| crystal | space group | case | method | remark | isotropic ¹¹⁹Sn hyperfine coupling a [MHz] | axial ¹¹⁹Sn hyperfine coupling b (A∥ = a + 2b) [MHz] |
|---|---|---|---|---|---|---|
| silicon-I | - | In_Si-Sn_Si associate, charge 0, spin 1/2, about C3v symmetry, nucleus: Sn with 3 Si at 2.52 Å and 1 In at 2.80 Å, part of the defect and with the most spin | r2SCAN on HSE06 geometries | the isotropic part lacks core polarization | -87.6 | -249 |
| rutile tin dioxide | - | V_Sn defect, charge -1, spin 1/2, about C1 symmetry, nucleus: Sn with 6 O at 2.01 to 2.39 Å, 2.39 Å from the atom with the most spin | HSE06 hybrid DFT | the state is in doubt; the isotropic part lacks core polarization | 113 | 1.43 |
| IGZO | P2/m, monoclinic | N_O-Sn_Ga associate, Ga and Zn ordered in rows, charge +1, spin 1/2, on the O site with 2 Ga and 2 Zn at a mean 2.03 Å, about C1 symmetry, nucleus: Sn with 4 O at 1.96 to 2.14 Å and 1 N at 2.03 Å, part of the defect, 2.03 Å from the atom with the most spin | DD-PBE0 on HSE06 geometries | the isotropic part lacks core polarization | 394 | 10.7 |
| α-quartz SiO2 | P3221 | Sn on Si's site next to interstitial H, charge 0, spin 1/2, about C1 symmetry, nucleus: Sn with 3 O at 1.94 to 2.01 Å, part of the defect and with the most spin | DD-PBE0 on HSE06 geometries | the isotropic part lacks core polarization | -14868 | -299 |
| wurtzite gallium nitride | - | Sn_Ga-V_Ga associate, charge -1, spin 1/2, about C1 symmetry, nucleus: Sn with 4 N at 1.96 to 2.11 Å, part of the defect, 4.63 Å from the atom with the most spin | DD-PBE0 on HSE06 geometries | the isotropic part lacks core polarization | 8.55 | -0.44 |
| anatase titanium dioxide | I4₁/amd, tetragonal | Sn_Ti defect, charge +1, spin 1/2, about C2v symmetry, nucleus: Sn with 6 O at 2.00 to 2.19 Å, part of the defect, 2.19 Å from the atom with the most spin | HSE06 hybrid DFT | the isotropic part lacks core polarization | 125 | 5.14 |
| alpha-aluminum oxide | - | Sn_Al defect, charge 0, spin 1/2, about C3 symmetry, nucleus: Sn with 6 O at 2.07 to 2.21 Å, part of the defect and with the most spin | PBEsol on HSE06 geometries | this charge is never the stable one; the isotropic part lacks core polarization | -22972 | -43.3 |